Computed values

| Formula | Space group | System | Functional | Remark | Result |
|---|---|---|---|---|---|
| La3RuSn | - | (010) film, about 7 Å thick (on the ordered crystal's own axes), with Lu for the outermost La | r²SCAN | - | work function φ 3.0 eV |
| Ba3RaTe4 | Pm-3m | - | PET-MAD-S 1.6 (machine-learned potential) | - | bulk elastic modulus 28 GPa |
| Zr4N5 | I4/m | (100) surface, 3.6 Å film | HSE06 | doubtful | work function φ 2.0 eV |
| Fe2CoPt7Ni4 | P4mm, no. 99 | - | r²SCAN | - | density of states within about 0.4 eV of the Fermi energy 0.893 states/eV per atom; degree of spin polarisation around E_F -59.26 %; modulus of rigidity (Hill average) 98.82 GPa; isotropic Young's modulus in the Voigt–Reuss–Hill (VRH) scheme 259.2 GPa; elastic stiffness constant C11 394.9 GPa; elastic stiffness constant C12 123.7 GPa |
| 4Hb-TaS2 | - | Gd_Ta (site 1 of 2), 1 in 12 | HISS | - | net magnetic moment of the simulation cell (spin only) 1.961 Bohr magnetons; largest on-site spin moment 7.024 Bohr magnetons |
| Zr4CoCu3 | Pmm2, no. 25 | V_Zr^{×} (next to 7 Cu), 32-atom cell, from the pure elements | PBEsol | - | defect formation enthalpy ΔH_f 2.9 eV |
| YRhInGa4 | P4/mmm, no. 123 | V_Y^{×}, 28-atom cell, from the pure elements | r²SCAN | - | defect formation enthalpy ΔH_f 2.9 eV |
| YFe2Ge2 | I4/mmm, no. 139 | As_Ge, 25% As | PBEsol+DMFT | - | maximum dynamically screened moment of a d shell in the paramagnetic state 0.394 Bohr magnetons; instantaneous d-shell moment (maximum over sites) 1.765 Bohr magnetons |
| AgIn4 | I4/m, no. 87 | (110) face, 4.9 Å film | HSE06 | doubtful: it includes the strain energy of another functional's geometry | E_surf 0.4 J m⁻² |
| CuZnBi | F-43m, no. 216 | Te_Bi, 25% Te | HSE06 | doubtful | density of states within about 0.4 eV of the Fermi energy 0.220 states/eV per atom |
| Sc2CoGa | Fm-3m, no. 225 | Sc_Ga^{×}, 32-atom cell | r²SCAN | not the ground state; doubtful: the average over energy may be far from the value at the Fermi level itself, and can even change the other way | density of states within about 0.4 eV of the Fermi energy 0.576 states/eV per atom |
| In8Si3GeO4 | C2, no. 5 | - | optB88-vdW | doubtful: it includes the strain energy of another functional's geometry | formation energy per atom -0.5 eV per atom |
| Ge3SiC | Cm, no. 8 | (010) face, 5.5 Å film | HSE06 | - | ionization potential 4.8 eV |
| SrSiO3 | Pna21 | (010) surface, 16.9 Å film | r²SCAN | - | calculated minimum direct band gap 4.514 eV |
| Mn2Fe9Co | P-6m2, no. 187 | - | PBEsol | not the ground state | formation energy per atom 0.0 eV per atom |
| Mg5Sb | Cmmm, no. 65 | (100) face, 4.4 Å film | r2SCAN+D3(BJ) | - | E_surf 0.8 J m⁻² |